{"formula": "Pd (111) deposited on RbErS2 (10-14)", "xc": "r²SCAN+rVV10", "remark": "this method failed a lab check: work of separation", "ideal work of separation (W_sep) [J/m2]": 1.44}
{"formula": "RhPb2–AlN (0001) interface", "xc": "r²SCAN", "specific interface energy γi [J/m2]": 2.06}
{"formula": "CdSnAs2 (110)/CuInTe2 (110)", "xc": "HSE", "remark": "not checked against measurements", "Ev(film) - Ev(substrate) [eV]": -0.21, "Ec(film) - Ec(substrate) [eV]": -0.86}
{"formula": "crystalline AgTa deposited on Al2O3, with 7 O/nm² at the interface", "xc": "r²SCAN with HSE06 band edges", "remark": "a learned potential made the glass; doubtful", "hole Schottky barrier [eV]": 3.991}
{"formula": "PtSi (101)/PtO2 (010)", "xc": "r²SCAN+rVV10 with HSE06 band edges", "remark": "this method failed a lab check: a barrier's change between two metals on one substrate", "electron Schottky barrier [eV]": 0.95, "hole Schottky barrier [eV]": 1.16}
{"formula": "Ge (100) deposited on AgIn5Se8 (001)", "xc": "r²SCAN+rVV10", "ideal work of separation (W_sep) [J/m2]": 0.66, "shortest nearest-neighbour distance across the interface [angstrom]": 2.36, "potential step due to the interface dipole [eV]": -0.81}
{"formula": "rhombohedral LaAlO3 (01-12) deposited on Nb (100), which rearranged", "xc": "r²SCAN+rVV10", "remark": "this method missed its lab check", "zero-frequency relative permittivity of the film's bulk crystal in the out-of-plane direction": 25.7, "bulk-crystal electronic permittivity of the film material in the film's out-of-plane direction": 4.44}
{"formula": "P21/m PbTi3O7(100) on Fm-3m PrN(100)", "xc": "r²SCAN+rVV10", "ideal work of separation (W_sep) [J/m2]": 0.97, "shortest nearest-neighbour distance across the interface [angstrom]": 2.30, "potential step due to the interface dipole [eV]": 0.14}